We ran r2SCAN+rVV10 on rescaled r2SCAN geometries on Ar_{i} diffusion in orthorhombic titanium disilicide (space group #70) (resting configuration: Ar substitutes for Si and expels it, lattice constants ordered a < b < c) (remark: not checked against measurements; the small cell strains the interstitial, raising its energy; the small cell strains the saddle, raising its energy; an unconverged hop may be higher; a lower path may have been missed; by separate channels that join only at a higher energy) and found that its migration energy Em within the (010) plane excluding ZPE is 1.03 eV and its migration energy Em within the (010) plane including r2SCAN ZPE is 1.03 eV.